DFT results

| Compound | Case | Functional | Remark | Result |
|---|---|---|---|---|
| third transition state for cleavage of the Ge–Sn bond in the GeSn cluster model GeH₃-SnH₃ by HF₂⁻ in aqueous solution | 3 further explicit waters, etchant at 1 mol/L, direct path with no adduct; at this point: H transfer | B3LYP-D4/C-PCM | - | Ge-Sn distance (bond to the leaving group) 4.229 Å; magnitude of the imaginary frequency 972 cm-1 |
| first transition state in the aqueous oxidation of the Ge-Sn bond of Ge(OH)3-SnH3 (a cluster model of GeSn) by H2O2 | 3 further explicit waters, etchant at 1 mol/L, multistep oxidation; at this point: Ge-O forms and 3 H transfers | B3LYP-D4/C-PCM | - | Ge-Sn distance (bond to the leaving group) 2.632 Å; magnitude of the imaginary frequency 594 cm-1; Ge-O distance (forming bond) 2.098 Å; angle between the forming bond and the bond to the leaving group 88 degrees |
| fifth transition state in the aqueous cleavage of the Ge-Sn bond of GeF3-SnH3 (a cluster model of GeSn) by HF | 3 further explicit waters, etchant at 1 mol/L, associative path; at this point: H transfer | B3LYP-D4/C-PCM | - | Ge-Sn distance (bond to the leaving group) 5.250 Å; magnitude of the imaginary frequency 1208 cm-1 |
| first transition state in the aqueous oxidation of the Ge-Sn bond of GeF3-SnH3 (a cluster model of GeSn) by H2O2 | 3 further explicit waters, etchant at 1 mol/L, multistep oxidation; at this point: Sn-O forms | B3LYP-D4/C-PCM | the vibrations don't confirm a saddle | Ge-Sn distance (bond to the leaving group) 2.679 Å; magnitude of the imaginary frequency 26 cm-1 |